Computed values

Within DFT (PBEsol), SnInSr [P6$_{3}$mc, no. 186] is found to have a D(E) averaged from about 0.2 eV below to about 0.2 eV above E$_{F}$ of 0.491 states/eV per atom. Within vdW-DF-C09, CaY2Te3 [P-3m1] is found to have a D(E) averaged from about 0.2 eV below to about 0.2 eV above E$_{F}$ of 0.385 states/eV per atom. Within PET-MAD-S 1.6 (machine-learned potential), VZrN$_{2}$ [P$\bar{6}$, no. 174] is found to have a formation energy per atom of -1.35 eV/atom. Within DFT (r2SCAN), LuAsTe [P4/nmm, no. 129] (remark: without LO-TO splitting) is found to have a maximum zone-center phonon frequency (no LO-TO splitting) of 161 1/cm.